Calculations on the isolated neutral In–Sb diatomic system (lowest-energy state found, zero impact parameter, as a function of c.m. collision energy) with scalar-relativistic CCSD(T) (remark: not checked against measurements; less sure, as one determinant describes the pair poorly) yield a distance of closest approach r0 at E = 300 eV of 0.993 angstrom.
Calculations on a free-standing (001) film of 6 cation layers cut from tetragonal (P42/nmc) ZrO2 (indexed on a 3.6 × 3.6 × 5.2 Å cell, with 2 H2O taken up on each face per 26 Å² cell) with one-shot HSE06 on r2SCAN+rVV10 orbitals and geometries (remark: not checked against measurements; the film left that phase as it relaxed, and what it became depends on the search; sensitive to the arrangement of H; the k-mesh can miss a band edge) yield an ionisation potential averaged over the two faces of 7.38 eV, an electron affinity χ (two-surface average) of 1.76 eV and a computed bandgap energy (counting any surface states) of 5.62 eV.
Calculations on an O atom (neighbours Zn at 1.90 Å (which has 4 O), Zn at 1.96 Å (4 O), Zn at 1.98 Å (4 O), Zn at 2.05 Å (5 O); 2.6 Å from the defect) at interstitial H (charge -1; as H on metal; nearest metals Zn at 1.6 Å, Zn at 1.7 Å, Zn at 2.5 Å, Zn at 2.9 Å and Zn at 3.1 Å) in underdense amorphous InGaZnO4 of density 5.53 g/cm³ with HSE06 ΔSCF on r2SCAN geometries (remark: not checked against measurements; a learned potential made the glass; usually not the lowest form at this charge; includes a lasting rearrangement of the glass; without the cell's charged background, about 0.2 eV higher per unit of positive charge) yield an O 1s core-level shift (CLS) from the mean O binding energy in the pristine film of -0.54 eV.
Calculations on P substituting for Nb in rhombohedral lithium niobate [R3c] (μi = μi(pure element) for every species) with HSE06 (remark: a hybrid suits this metal reservoir poorly; not checked against measurements) yield a formation energy with the Fermi level at midgap of 3.40 eV, a preferred defect charge q with the electron chemical potential at mid-gap of 0.00 e, a defect formation energy of the +4 charge state for EF at the valence band edge of -3.97 eV, a defect formation energy of the +2 charge state for EF at the valence band edge of -0.39 eV and a defect formation energy of the 0 charge state for EF at the valence band edge of 3.40 eV.
With r2SCAN+rVV10//rev-vdW-DF2, we obtain for the (211) face of NbAl3 (niobium trialuminide) [I4/mmm] (outer planes as cut: Al/Nb/Al/Al at depths of 0.0/0.4/0.8/1.3 Å, axes: 3.8 × 3.8 × 8.6 Å) (remark: not checked against measurements) a surface energy γ (at mid-range chemical potentials) of 2.50 J m-2.
Calculations on the aqueous conversion of [Ti(C7H5O2)(OH)3(H2O)2] (distorted octahedral, singlet, ligand bound by 1 carboxyl O) to [Ti(C7H5O2)(OH)3(H2O)] (octahedral, singlet, ligand bound by 2 carboxyl O) (balanced by liquid water; ligand, in any protonation state: benzoate) with r2SCAN-D4/SMD//B3LYP-D4 with no outer waters (remark: not checked against measurements) yield a ΔG° at 25 °C of -4.7 kJ mol⁻¹.
Calculations on RhBr3 (rhodium(III) bromide) [C2/m] with rev-vdW-DF2 (remark: not checked against measurements; has imaginary modes) yield a harmonic formation enthalpy at 298 K relative to solid Rh and gaseous Br2 at 1 bar of -0.649 eV atom⁻¹.
Calculations on the reaction CH2N* → HCN* + H* on Mo(321) with rev-vdW-DF2 (remark: not checked against measurements) yield a ΔEr (each adsorbed species calculated separately) of -0.39 eV.